DFT results

cubic ZnS (F-43m) doped with Br on 3.12% of the S sites (8.0×10²⁰ cm⁻³) (neutral dopants in a periodic supercell, undoped r2SCAN lattice parameters, without SOC) was studied in DFT-r2SCAN (remark: not checked against measurements; the Fermi level is uncertain; the sampled k-points may miss some valleys), where its electron Fermi energy referenced to the conduction band edge equals 1.002 eV.
An O atom (in C2H5O; bonded to C, and to 2 In of the surface) of the adsorbed product of the step OH* + EtOH → OEt* + H2O on hydroxylated bixbyite In2O3(111), with 3.4 bridging OH per nm² (coverage 0.56 per nm²) was studied in PBEsol ΔSCF on r2SCAN+rVV10 geometries (remark: not checked against measurements; the product may have lower forms), where its core-level O 1s binding-energy shift relative to O bonded to H and C in gaseous EtOH equals -3.74 eV.
Within r2SCAN on HSE06 geometries, interstitial W in zinc-blende GaAs (F-43m) (charge +1, spin 1/2, about C3v symmetry, nucleus: As with 4 Ga at 2.37 to 2.46 Å, 5.11 Å from the atom with the most spin) is found to have a ⁷⁵As nuclear quadrupole coupling constant of 44.4 MHz and a N↑ − N↓ in the atom's Voronoi cell of 0.034 electrons.
Within DD-PBE0 on HSE06 geometries, the boron–gallium complex (B_C–Ga_Si) in 4H-SiC (P6_3mc) (4H polytype, charge -1, spin 1/2, on the hexagonal site of Si and the quasi-cubic site of C, about Cs symmetry, nucleus: Ga with 3 C at 1.98 Å and 1 B at 2.12 Å, part of the defect, 2.12 Å from the atom with the most spin) (remark: the isotropic part lacks core polarization) is found to have a ⁶⁹Ga isotropic hyperfine coupling of 69.9 MHz and a ⁶⁹Ga anisotropic hyperfine parameter b (A∥ = a + 2b) of 75.3 MHz.
Within PBE0-D3(BJ)/SMD//B3LYP-D4 with no outer waters and a literature proton hydration energy, the aqueous deprotonation step [Cd(C2H5O7P2)(H2O)4]⁻ → [Cd(C2H4O7P2)(H2O)4]²⁻ + H⁺ (ligand, in any protonation state: 1-hydroxyethane-1,1-diphosphonate) (remark: the same calculation in ωB97M-V/SMD missed its lab check; the method's mean absolute error on like measurements is 4.1 log units) is found to have an acid dissociation constant (pKa) at 25 °C of 12.7.
a C dangling bond (backed by three Si) with added H near the interface of SiO2 on the polar faces of 4H-SiC (model 2) (0.9 Å into the 4H-SiC from interface 2, the C face, (000-1), of 4H-SiC against SiO2) was studied in HISS (remark: one site in one model; a lower structure may be missing; the same calculation in HSE06 missed its lab check), where its binding energy with respect to atomic H (positive = exothermic binding), q = 0 → 0 equals 4.54 eV, its H binding energy E_b (vs. free atom, positive = bound, E_F at the 4H-SiC VBM) equals 4.54 eV, its energy gain on capture of a neutral H atom from vacuum (Fermi level at the centre of the 4H-SiC gap, positive if exothermic) equals 4.54 eV and its H removal energy referenced to the free atom at E_F = E_v + E_g of 4H-SiC (positive if bound) equals 3.07 eV.
Within LAK on r2SCAN geometries, an O atom (bonded to 3 In and 1 Zn; 3.53 Å from the defect) at interstitial H (charge -1; as H on metal; nearest metals Zn at 1.6 Å, In at 2.2 Å, Zn at 2.4 Å, In at 3.1 Å and Zn at 3.1 Å) in amorphous In-Zn-O with In:Zn = 1:2 (remark: such values missed their lab check; a learned potential made the glass; usually not the lowest form at this charge) is found to have a ¹⁷O NMR quadrupolar coupling parameter C_Q of -1.76 MHz.
Within rev-vdW-DF2, an ordered monolayer of the phosphonic acid C12H11O3P (R-PO(OH)2 → RPO3H* + ½ H2, R = biphenyl-4-yl) on bare Ir(111) (4.49 molecules per nm², 2 per cell) (remark: this kind of calculation missed its lab check; such changes were mostly too negative) is found to have a work function shift relative to the uncoated surface of -2.78 eV.
A surface O atom (bonded to 3 La, and to B of the adsorbate; 0.8 Å below the adsorbate-free surface's top heavy atom) beside reacted B2H6 (rearranged) on (0001) face of hexagonal-phase La2O3 after hydroxylation, with OH at an areal density of 10.0 nm⁻² (adsorbate coverage of 0.83 per nm²) was studied in r2SCAN ΔSCF on r2SCAN+rVV10 geometries (remark: its lab check passed, but had no case like this; one of several forms of this termination; the surface is metastable, as it has a lower form; the substrate's O line converged slowly; other products may be lower; a little less sure, as it converged slowly), where its O 1s relative binding energy (substrate line set to zero) equals 1.75 eV and its O 1s core-level shift from the substrate line (final-state part only) equals 0.87 eV.
Within r2SCAN-D4/SMD//B3LYP-D4, the aqueous oxidation of the Ge-H bond of GeH(SiH3)2-H (a cluster model of SiGe) by H2O2 with HCl (3 further explicit waters, etchant at 1 mol/L, its parts already together, one-step oxidation) (remark: this method missed its lab check; the change with temperature is unreliable; B3LYP-D4 and ωB97M-V disagree, so the saddle may be misplaced; ωB97M-V's barriers for Ge and SiGe are far above those from measured etch rates) is found to have a log10 of the Eyring rate constant per bond (s⁻¹) at 80 °C and 1 M preassociated etchant of 0.3.
The nitrogen–sulfur complex (N_O–S_O) in wurtzite ZnO (P6_3mc) (charge 0, spin 1/2, about Cs symmetry, nucleus: Zn with 1 N at 1.97 Å and 3 O at 2.00 Å, 1.97 Å from the atom with the most spin) was studied in r2SCAN on HSE06 geometries (remark: the isotropic part lacks core polarization), where its isotropic hyperfine coupling constant of ⁶⁷Zn equals -17.2 MHz and its axial hyperfine parameter b(⁶⁷Zn) (where A∥ = a + 2b) equals 3.14 MHz.
Within harmonic transition-state theory on r2SCAN+rVV10//rev-vdW-DF2, the reaction cyclo[CCHCHCHCH]* → CHCHCHCHC* on Si-terminated HfSi(210) (axes b < c < a) (remark: the same calculation in rev-vdW-DF2 missed its lab check on barriers; a much lower path may exist) is found to have a log10 k_fwd (s⁻¹) at 200 °C of -6.0, a log10 k_fwd (s⁻¹) at 300 °C of -2.6, a log10 k_fwd (s⁻¹) at 400 °C of -0.2 and a base-10 logarithm of the reverse reaction rate constant in s⁻¹ at 300 °C of -1.0.
Within LAK on r2SCAN geometries, an H atom (neighbours Ga at 1.69 Å (which has 3 O), Ga at 1.81 Å (4 O); nearest O at 2.74 and 2.77 Å) at an O vacancy holding one H (charge +1; as H on metal; the missing O was bonded to 3 Ga; nearest metals Ga at 1.8 Å, Ga at 1.9 Å, Ga at 2.8 Å, Ga at 3.5 Å and Ga at 3.7 Å) in amorphous Ga-Zn-O with Ga:Zn = 2:1 (remark: such values missed their lab check, which had only other elements; a learned potential made the glass; includes a lasting rearrangement of the glass) is found to have a quadrupolar coupling C_Q(²H) of 0.090 MHz and an electric field gradient asymmetry parameter of 0.03.
Within RPBE//rev-vdW-DF2, the reaction SiFI2* → SiI2* + F* on Si/Ti-terminated Ti5Si3(0001) (remark: the program warned about an electronic state; the saddle has no imaginary mode on a rigid slab; the barrier may be too low, as DFT didn't follow the whole path) is found to have an activation energy from the adsorbed reactant of 0.68 eV.
the gas-phase dissociation Pt(MeCp)Me2(NH2) → PtMe2(NH2) + MeCp was studied in PBE0-D3(BJ)//ωB97X-D3(BJ) (remark: not checked against measurements), where its 0 K bond dissociation energy equals 2.48 eV.
Within rev-vdW-DF2, an ordered monolayer of the alcohol C12H26O (R-OH → RO* + ½ H2, R = dodecyl) on Al(111) (clean surface) (1-molecule cell, 4.84 molecules/nm²) is found to have a total number of gauche linkages in the tails of 0 per cell, an average number of bonds formed with the substrate of 3 per molecule and a mean bond length between adsorbate O and surface Al of 2.06 Å.
A Si atom (in C2H6ClSi; bonded to 2 C and Cl, and to Si of the surface) of reacted SiMe2Cl2 (split into C2H6ClSi (on Si and Ti) and Cl (on Ti)) on bare, unpassivated (001) surface of the C54 polymorph of TiSi2 (adsorbate coverage of 0.64 per nm²) was studied in r2SCAN ΔSCF on r2SCAN+rVV10 geometries (remark: not checked against measurements; the thin slab distorts; the surface is metastable, as it has a lower form; other products may be lower), where its core-level Si 2p3/2 binding-energy shift (relative to Si bonded to 2 C and 2 Cl in gaseous SiMe2Cl2, after adding the adsorbate-free surface's work function) equals -3.41 eV, its initial-state part of the Si 2p3/2 shift (relative to Si bonded to 2 C and 2 Cl in gaseous SiMe2Cl2, after adding the adsorbate-free surface's work function) equals -0.72 eV and its final-state (screening) part of the Si 2p3/2 shift (relative to Si bonded to 2 C and 2 Cl in gaseous SiMe2Cl2, after adding the adsorbate-free surface's work function) equals -2.69 eV.
a free-standing (111) film of 6 cation layers cut from monoclinic (P21/c) ZrO2 (bare, doped with 2 N for O and 1 O vacancy per 49 Å² cell, dopants in the middle layers) was studied in r2SCAN+rVV10 (remark: not checked against measurements), where its solution energy with NH3 consumed and H2O released equals 3.259 eV per N and its absolute change on doping in the vacuum-level difference between the two faces equals 0.01 eV.
An O atom (neighbours Zn at 1.89 Å (which has 4 O), Zn at 1.90 Å (4 O), Zn at 1.91 Å (4 O)) in amorphous Ga-Zn-O with Ga:Zn = 1:1 (pristine structure from quench run 3, 1 eV line broadening, absolute energy scale set by the measured peak of ZnO) was studied in LAK with a full core hole on r2SCAN geometries (remark: not checked against measurements; a learned potential made the glass), where its maximum cross-section σ_max of the 1st of 4 O K-edge absorption peaks equals 1.08 Mb, its O K-edge XAS peak cross-section (peak 2 of 4) equals 0.91 Mb, its absolute height of the 3rd of 4 oxygen K-edge absorption peaks equals 0.50 Mb and its O K-edge XAS peak cross-section (peak 4 of 4) equals 0.46 Mb.
I adatom on Si-terminated TaSi2(10-12) at an Si precoverage of 11.8 nm⁻² (surface cell area 1.53 nm²) was studied in rev-vdW-DF2 (remark: this method missed its lab check on clean surfaces), where its binding energy to the surface (negative if bound) equals -2.65 eV.
A C atom (bonded to 3 H and C; one of 6 alike) of intact adsorbed SiH2(NHtBu)2 on bare MgO(100) (coverage 0.71 per nm²) was studied in r2SCAN+rVV10, where its min. C-H bond distance equals 1.09 Å, its length of the longest carbon–hydrogen bond equals 1.10 Å, its interatomic distance between bonded C atoms equals 1.53 Å and its height z (z = 0 at the top heavy atom of the adsorbate-free surface) equals 3.4 Å.
Within harmonic transition-state theory on RPBE//rev-vdW-DF2, the dissociation of adsorbed (CH3)2NNH2 into adsorbed CH3N(CH2)NH2 and H on PF3-precovered Mo(110) (3.6 PF3 per nm²) (surface cell area 1.12 nm²) (remark: any barrier to entering the layer is left out; may be too fast, as any rise to the separated fragments isn't counted) is found to have a log₁₀ of the reaction probability per gas-surface collision at 300 °C, without blocking by the layer of -5.5.
Within ωB97M-V/SMD//B3LYP-D4, the reaction of Si(OSiH3)(SiH3)2-H with water, assisted by NH3, in aqueous solution that breaks the Si-H bond (a cluster representing silicon's native oxide) (3 added explicit waters, c(etchant) = 1 mol/L, along the associative path) (remark: this method missed its lab check) is found to have an electronic energy of the pre-reaction complex with respect to the separated reactants of -29.2 kJ/mol, an electronic energy change from the isolated reactants to the first TS (silicon–oxygen bond formation and hydrogen transfer) of -8.8 kJ/mol, an electronic energy of the adduct intermediate relative to the separated reactants of -31.4 kJ/mol, an E_el(TS2, Si–H breaking and H transfer) − E_el(separated reactants) of 10.0 kJ/mol and an electronic energy of the exit-channel complex relative to the separated-reactant asymptote of -93.2 kJ/mol.
An O atom (bonded to 2 In and 1 Ga; 2.83 Å from the defect) at an O vacancy holding two H (charge 0; as two H on metals; the missing O was bonded to 2 In and 2 Ga; nearest metals Ga at 2.2 Å, Ga at 2.2 Å, In at 2.3 Å, In at 2.8 Å and In at 3.4 Å) in amorphous In-Ga-O with In:Ga = 1:1 was studied in DFT-r2SCAN (remark: such values missed their lab check; a learned potential made the glass), where its ¹⁷O NMR quadrupolar coupling parameter C_Q equals 5.58 MHz and its electric field gradient asymmetry parameter equals 0.32.